α-quartz SiO2 [P3221], interstitial Li, net spin 0 μB at charge +1 and 1 μB at charge 0; HISS + one-dimensional multiphonon theory with HSE06 coupling (remark: one charge is never the lowest (negative U); from an extrapolated curve; other routes probably dominate; such values missed their lab check badly, and real capture can be far faster); electron-capture cross section of the +1 charge state at 300 K, direct multiphonon process: 1.3e-19 cm²
amorphous Si3N4 with 4.3 NH2 and 4.3 NH per 100 Å² of surface, reaction NH2* + triazole → C2H2N3* + NH3 (triazole = 1,2,4-triazole), cell footprint 1.16 nm², gas pressure set to 10 Pa; transition-state theory on rev-vdW-DF2//r2SCAN+rVV10 (remark: this method missed its lab check on sticking probabilities; a lower path may exist; its edge-sharing tetrahedra may be unusually reactive; one patch of a glass that a learned potential made; the slab has a lower form); log10(r_net / s⁻¹) per site at 150 °C, competing reactions neglected: -5.2; log10(r_net / s⁻¹) per site at 250 °C, competing reactions neglected: -4.3; log10(r_net / s⁻¹) per site at 350 °C, competing reactions neglected: -3.7; log10(r_net / s⁻¹) per site at 450 °C, competing reactions neglected: -3.3
Rh(111) (clean surface), Sn atom (bonded to 4 N, and to 2 Rh of the surface) of intact adsorbed Sn(NMe2)4, adsorbate coverage of 1.01 per nm²; PBEsol ΔSCF on r2SCAN+rVV10 geometries (remark: its lab check passed, but had no case like this; partly dissociated, with a bond stretched by over 18%; its calibration, in a metal, may not carry over; at best metastable, as a reacted form is lower); Sn 3d5/2 core-level binding energy relative to EF (calibrated against one experimental peak): 484.99 eV
isolated system of one neutral beryllium atom and one neutral oxygen atom, energies in the center-of-mass system, collision at zero impact parameter, lowest state found; scalar-relativistic LDA (remark: not checked against measurements); internuclear separation at closest approach for E = 1 eV: 0.957 Å; internuclear separation at closest approach for E = 3 eV: 0.925 Å; internuclear separation at closest approach for E = 10 eV: 0.844 Å; internuclear separation at closest approach for E = 30 eV: 0.714 Å; internuclear separation at closest approach for E = 100 eV: 0.4949 Å; internuclear separation at closest approach for E = 300 eV: 0.3157 Å
Re3N [P-6m2]; RPBE + Boltzmann transport with electron-phonon scattering (remark: the same calculation in r2SCAN missed its lab check on Hall coefficients for a constant mean free path); ordinary low-field Hall coefficient RH for B ∥ a at 295 K (negative for electrons): 0.289 ×10⁻¹⁰ m³/C; low-field ordinary Hall coefficient RH at 295 K for B ∥ c: -1.57 ×10⁻¹⁰ m³/C; direction-averaged ordinary low-field Hall coefficient RH at 295 K (negative for electrons): -0.332 ×10⁻¹⁰ m³/C; lattice-scattering-limited Hall mobility at 295 K based on averages over directions: 2.2 cm²/(V s)
the gas-phase dissociative ionization e⁻ + MoSF3 → MoF3⁺ + S + 2 e⁻; CCSD(T)//ωB97X-D3(BJ) (remark: not checked against measurements; some of this molecule's thresholds have a large triples correction); thermochemical threshold Eth(0 K): 13.42 eV
dissociative electron capture by gaseous TaCl2(OH) to give TaCl(OH)⁻ and atomic chlorine; CCSD(T)//ωB97X-D3(BJ) (remark: not checked against measurements; a ground state's spin is unsure); thermochemical threshold Eth(0 K): 3.70 eV
the aqueous equilibrium [TaO(OH)3(H2O)2] + C2H4O2 ⇌ [Ta(C2H3O2)(OH)4(H2O)] + H2O, ligand, in any protonation state: acetate; LC-ωPBE-D3(BJ)/SMD//B3LYP-D4 with no outer waters (remark: not checked against measurements, and ωB97M-V/SMD's mean absolute error on binding constants is 8.1 log units); decadic logarithm of Keq at 25 °C: 5.2
bare AlN(10-10), band of the skeletal bend at Al bonded to four N (mixed with the antisymmetric Al-N stretch of N bonded to three Al and Si; skeletal bend at Si bonded to three C and N; the lower in wavenumber of 2 such; one mode per cell) at the reacting site after the step SiMe3(NMe2) → SiMe3* + NMe2*, cell area 0.9 nm²; PBEsol (remark: not checked against measurements; the product may have lower forms; rough, from few k-points); sum of the two in-plane components of the infrared intensity per cell: 270 km/mol
antipolar Pbca phase of Hf0.5Zr0.5O2 with Sc substituted on 6.25% of the cation sites and 1.56% of the O sites vacant for charge compensation, zero stress, one Hf15Zr15Sc2O63 special quasirandom structure (SQS); r²SCAN (remark: not checked against measurements); energy above the polar orthorhombic phase (Pca2_1): -10.3 meV per formula unit
a-InGaZnO (In:Ga:Zn = 2:1:1), Zn atom (bonded to 4 O at 1.90 to 2.11 Å), sample 7, generated by quenching, no defect introduced; r²SCAN (remark: such values missed their lab check; a learned potential made the glass); ⁶⁷Zn quadrupole coupling C_Q (eQV_zz/h): 30.3 MHz; quadrupolar asymmetry: 0.24
Si2Cl6 adsorbed on bare TiN(111), ending in Ti, coverage 1.08 per nm², reacted: split into Si2 (on Ti) and 6 × Cl (on Ti), 6 Si-Cl bonds opened; r2SCAN+rVV10 (remark: this method missed its lab check; the slab's magnetism is unchecked; the slab's magnetism is probably much exaggerated; other products may be lower); E_ads for reactive adsorption from the gas phase (negative if exothermic): -13.27 eV
TiN(001)–amorphous Al2O3–TiN(001) junction with O added at an areal density of 5.2 nm⁻², O atom (bonded to 4 Al at 1.82 to 2.14 Å; 4.6 Å from the defect's centre; 4.0 Å into the amorphous Al2O3 from the electrode's outer plane) at an O vacancy (1.9 Å into the amorphous Al2O3 from the electrode's outer plane) in a stack; LAK ΔSCF on r2SCAN geometries (remark: atoms' shifts narrowly missed their lab check; one small model of the interface; the stack has a lower, rebuilt form; the shift's zero is unsure by a few tenths of an eV); EB(O 1s) − ⟨EB⟩(O 1s in defect-free amorphous Al2O3, 3–5.5 Å from the metal): 0.84 eV
reactant complex of the gas-phase protolysis NiCp2 + HCOOH → Ni(HCOO)Cp + CpH, spin multiplicity 3; PBE0-D3(BJ)//ωB97X-D3(BJ) (remark: not checked against measurements); 298 K enthalpy referenced to the isolated reactants: -17.9 kJ mol⁻¹
freestanding (101)-oriented rutile TiO2 (P42/mnm) film 6 cation layers thick, 2 by 1 cell, each surface having taken up 7 H2O for every 50 Å²; r2SCAN on r2SCAN+rVV10 geometries (remark: not checked against measurements; these methods wrongly put other TiO2 phases below rutile); excess energy over bulk rutile (space group P42/mnm) and isolated H2O at 0 K: -233.9 meV per cation
CH3CH2CH2CH/Ru(10-11) adsorption system; r2SCAN+rVV10//rev-vdW-DF2 (remark: the same calculation in rev-vdW-DF2 missed its lab check; some starts fell apart, so it may be short-lived); formation energy referenced to gas-phase CH4 and H2: 1.93 eV